Calculated properties

rutile SnO2 (P42/mnm), Rh on Sn's site, charge +1, spin 1, about D2h symmetry, nucleus: Sn with 6 O at 2.06 to 2.08 Å, 5.87 Å from the atom with the most spin, mean of 4 alike by HSE06 (remark: the isotropic part lacks core polarization) -> isotropic ¹¹⁹Sn hyperfine coupling a 4.52 MHz, axial ¹¹⁹Sn hyperfine coupling b (A∥ = a + 2b) -0.36 MHz